DFT results

Within hybrid DFT (HSE06), C₁₇H₁₇ClO₄ (space group P1̄) is found to have a computed lowest direct bandgap of 3.29 eV and a computed electronic band gap Eg with SOC included of 3.29 eV.
KNpCl₆ (space group R3̄) was studied in r²SCAN+rVV10, where its minimum Np–Cl interatomic distance equals 2.52 Å and its minimum K–Cl interatomic distance equals 3.49 Å.
Within DFT (r2SCAN), Cu14AuZn (space group Amm2) is found to have an orbital-resolved DOS at EF for Cu 3d (eV⁻¹ per Cu atom) of 0.094, an orbital-resolved DOS at EF for Au 5d (eV⁻¹ per Au atom) of 0.084 and an orbital-resolved DOS at EF for Zn 3d (eV⁻¹ per Zn atom) of 0.007.
Within DFT (r2SCAN), CrV₃S₆ (space group P6₃22) is found to have an average Cr Bader charge of 1.36 e, an average V Bader charge of 1.43 e and an average S Bader charge of -0.94 e.
Ca₇SiN₆ (space group Pbcn) was studied in r²SCAN shifted to the HSE06 gap, where its n∞ equals 2.28, its high-frequency dielectric constant ε∞ equals 5.20, its real part of the complex refractive index at 589 nm equals 2.41, its optical birefringence (λ → ∞) equals 0.019, its Δn at 589 nm equals 0.029 and its Abbe number Vd equals 13.
Within DFT (r2SCAN), Hf₃FeGa₃ (space group C2/m) is found to have an absolute local spin moment on Fe including SOC of 2.46 μ_B.
Ta3As (space group I-4) was studied in DFT (r2SCAN), where its main component Vzz of the EFG tensor at As equals 6.04 ×10²¹ V/m², its asymmetry parameter of the electric field gradient at As equals 0.36, its As NQCC (absolute value) equals 45.5 MHz and its highest nuclear quadrupole resonance frequency of arsenic equals 23.2 MHz.
Within DFT (r2SCAN), BaErAgS₃ (space group C2/m) is found to have an electron effective mass along the b axis of 0.34 mₑ, a me* along c of 0.39 mₑ and a me* (⊥ bc) of 1.1 mₑ.